Computed values

Q: What does r2SCAN+SOC + Boltzmann transport with a constant mean free path give for PtTe (R-3m) (DFT-r2SCAN optimised crystal structure) (remark: not checked against measurements; without dispersion, so weakly bound layers or chains may lie too far apart)?
A: The transverse Lorentz-force magnetoresistance Δρ/ρ (mean over three axes, B × MFP = 100 T nm) is 0.54 %, the transverse Lorentz-force magnetoresistance Δρ/ρ (mean over three axes, B × MFP = 1000 T nm) is 23 %, the orbital magnetoresistance with field parallel to current (average of three axes, B times mean free path = 100 T nm) is 0.46 % and the orbital magnetoresistance with field parallel to current (average of three axes, B times mean free path = 1000 T nm) is 22 %.